Computed values

| crystal | system | theory | remark | equilibrium charge state over the entire bandgap of amorphous InGa₃Zn₂O₈ [e] |
|---|---|---|---|---|
| In substituting for Al near the a-Al₂O₃/a-InGa₃Zn₂O₈ interface | 5.2 Å from interface 1 in a-Al₂O₃, coordinated by 6 O | DFT-HSE06 | one site in one model; shallow levels aren't counted; a stable charge may be missing | 0.00 |